First-principles data

compound	system	method	remark	result
a-SiO2 functionalized with OH at 4.1 groups/nm²	C atom (in C4H11O2Si; bonded to 2 H and 2 C) of the adsorbed product of the step O-Si(nPr)(OMe)2* + H2O → O-Si(nPr)(OH)(OMe)* + MeOH (earlier: Si(nPr)(OMe)3 binds at O-H and loses OMe as MeOH), coverage 0.69 per nm²	r²SCAN ΔSCF on r²SCAN+rVV10 geometries	not checked against measurements; one small patch, and a learned potential made the glass; the surface is metastable, as it has a lower form; the product may have lower forms	core-level C 1s binding-energy shift (relative to C bonded to 2 H and 2 C in gaseous Si(nPr)(OMe)3) -0.53 eV; initial-state part of the C 1s shift (relative to C bonded to 2 H and 2 C in gaseous Si(nPr)(OMe)3) 0.21 eV; final-state (screening) part of the C 1s shift (relative to C bonded to 2 H and 2 C in gaseous Si(nPr)(OMe)3) -0.74 eV
a-HfO2 functionalized with OH at 6.7 groups/nm²	C atom (in C5H9O2; bonded to 4 C) of reacted tBuCOOH (split into C5H9O2 (on Hf) and H (on O)), coverage 0.84 per nm²	HSE06 ΔSCF on r²SCAN+rVV10 geometries	not checked against measurements; one small patch, and a learned potential made the glass; other products may be lower	core-level C 1s binding-energy shift (relative to C bonded to 4 C in gaseous tBuCOOH) -1.02 eV